Simulation summary

[HSE06] V_O + F near the interface of m-HfO₂(001) on amorphous SiO₂, 5.9 Å from interface 1 in m-HfO₂ (remark: one site in one model; this method missed its lab check): isotropic Hf-177 hyperfine coupling constant of the atom with the largest spin density, charge state 0 = -17.0 MHz